Computed values

crystal	symmetry	system	method	WF [eV]	observed
Y6Pt2C	P21/c	(10-4) surface	r2SCAN	3.13	-
SrAg2Au4	I4/mmm	(101) surface	r2SCAN	3.04	-
tetragonal Pt2LuSi2(112) slab	I4/mmm, No. 139	-	r2SCAN	4.53	-
HoCoSi2	Cmcm	(111) surface, no spin	r2SCAN	4.32	-
orthorhombic Ga3Rh2Sr(130) slab	Cmcm, No. 63	-	r2SCAN	3.64	-
tetragonal Ga3Ta5(100) slab	I4/mcm, No. 140	-	r2SCAN	3.68	-
hexagonal Zn6Au4Sr(11-20) slab	P-6m2, No. 187	-	r2SCAN	4.09	-
rhombohedral Al2Nb5C3(01-12) slab	R-3m, No. 166	-	r2SCAN+rVV10	4.06	-
rhombohedral Mo6Nb(10-10) slab	R-3m, No. 166	-	r2SCAN	3.95	-
trigonal YbCa2O3(10-11) slab	P-3m1, No. 164	-	r2SCAN	2.48	-
monoclinic W4Nb(510) slab	C2/m, No. 12	-	r2SCAN	4.69	-
monoclinic In5Te6(110) slab	C2/m, No. 12	-	r2SCAN+rVV10	4.58	-
B1 TiC(100) slab	-	-	r2SCAN+rVV10	4.67	work function = 3.8 eV ((100) face)
hexagonal Fe3Zr2Si(10-11) slab	P6_3/mmc, No. 194	-	r2SCAN	3.43	-
ZrAsSe	P4/nmm	(001) surface	r2SCAN	4.54	-
Sc3MgRu4	Im-3m	(211) surface	r2SCAN	3.36	-